Computed values

Q: What does LDA give for Ta substituting for Fe in L12 Ni3Fe (space group Pm-3m) (1 in 8)?
A: The density of states within about 0.4 eV of the Fermi energy is 1.017 states/eV per atom, the spin polarization near the Fermi level is -50.32 %, the total spin magnetic moment of the cell is 32.07 Bohr magnetons and the maximum local spin moment is 2.834 Bohr magnetons.

Q: What does HSE12s give for Mo$_{8}$Cr$_{4}$S$_{8}$AsSe$_{15}$ (space group P3m1, no. 156)?
A: The calculated highest occupied to lowest unoccupied eigenvalue gap is 0.000 eV and the maximum local spin moment is 2.920 Bohr magnetons.